Simulation summary

DFT-r2SCAN predicts that W₃Ti (space group Fm3̄m) has a N(E) within ~0.2 eV of E_F of 0.781 states/eV per atom, a Fermi-surface average of v_F of 5.838 10⁵ m/s, a modulus of rigidity (Hill average) of 92.07 GPa, a VRH Young's modulus of 247.3 GPa, an elastic constant C11 of 398.5 GPa and an elastic constant C12 of 194.3 GPa.
rigid-ion Morse (force field) gives ZrGeO4 (space group C2221) a modulus of rigidity (Hill average) of 16.27 GPa, a VRH Young's modulus of 46.32 GPa, a ν (Hill average) of 0.424, a longitudinal wave velocity of the polycrystalline aggregate of 7.201 km s⁻¹, a transverse acoustic velocity v_T in polycrystalline form of 2.620 km s⁻¹ and a Debye temperature from elastic wave velocities of 296.7 K.
RS-DDH+SOC predicts that MgTiF6 (space group Fm-3m) has a computed bandgap energy of 9.81 eV.
DFT-r2SCAN predicts that GaNb₂ (space group I4/mmm) (remark: without LO-TO splitting) has a highest Γ-point phonon frequency of 207 cm⁻¹.
DFT-r2SCAN predicts that Ni₄AlSb (space group F4̄3m) (lattice fixed to that of MgNi₄Sb) has a computed bandgap energy of 0.00 eV.
HSE06+BSE predicts that RbTaO3 (space group Pm-3m) (on the lattice of KTaO3) has an index of refraction n at a wavelength of 589 nm accounting for electron-hole attraction of 2.424.
DFT-PBEsol gives HfGe₃Zr₄N₂ (space group Fmmm) a Debye temperature from elastic wave velocities of 323.3 K.
r2SCAN+D3(BJ) predicts that Al₂Te₅ (space group Cmc2₁) (+2% biaxial strain parallel to (001), zero out-of-plane strain) has a lowest q = 0 optical phonon frequency ν_opt (minus sign if imaginary) of 15.61 cm⁻¹.